First-principles data

| Compound | Case | Functional | Remark | Fermi level position above the Si$_{0.75}$Ge$_{0.25}$ VBM where the stable charge state changes between 0 and -1 [eV] | Depth of the (0/-1) level below the Si$_{0.75}$Ge$_{0.25}$ conduction band minimum [eV] | Fermi level above the amorphous SiO$_2$ VBM at which charge states 0 and -1 have equal formation energy [eV] | Trap level (0/-1) below E$_C$ of a-SiO$_2$ [eV] |
|---|---|---|---|---|---|---|---|
| V_Si defect in the near-interface region of SiO$_2$-on-Si$_{0.75}$Ge$_{0.25}$(110) with Si$_{0.75}$Ge$_{0.25}$ pseudomorphically strained to Si | 6.5 Å from interface 2 on the Si$_{0.75}$Ge$_{0.25}$ side, at a site with 2 Ge and 2 Si nearest neighbours | HSE06 | one site in one model; this method missed its lab check | 0.60 | 0.30 | 4.45 | 3.02 |